DFT results

DFT-r2SCAN run on La4Si4O13 [P-1] finished: ρ_calc = 4.72 g/cm³, decomposition energy (negative if stable) = 26 meV atom⁻¹, cohesive energy (E_coh) = 6.80 eV/atom
r2SCAN+rVV10 run on TcBi14LaO8Se16 [P4mm] (remark: the magnetic order is undecided) finished: magnetic moment per atom = 0.10 μB per atom
DFT-r2SCAN run on ZnPt2Ba3Si3 [P-62m] finished: magnetic moment per atom = 0.00 μB per atom
vdW-DF-cx run on (010) yttrium tritelluride surface [Cmcm] finished: surface formation energy = 0.21 J m⁻²
r2SCANh run on Sn15Zn16TeO48 [R3] finished: bandgap calculated with spin–orbit coupling (SOC) = 2.23 eV, ρ_calc = 6.85 g/cm³, decomposition energy (negative if stable) = 59 meV atom⁻¹
r2SCAN+rVV10 run on AgLa3Sb2Te2 [I2_12_12_1] finished: enthalpy of formation = -1.37 eV/atom
DFT-r2SCAN run on (130) BeCu3LiSi2SeS6 surface [Cc] finished: surface formation energy = 0.44 J m⁻²
r2SCAN+rVV10 run on NaLiSn2N2 [Cm] finished: magnetic moment per atom = 0.00 μB per atom